DFT results

| Crystal | Space group | Theory | Theoretical lowest direct bandgap [eV] | Mass density [g/cm³] | Energy above the lowest-energy combination of other phases [meV atom⁻¹] |
|---|---|---|---|---|---|
| bismuth indium oxide BiInO₃ | Pna2₁, No. 33 | HSE06 | 4.37 | 8.71 | 44 |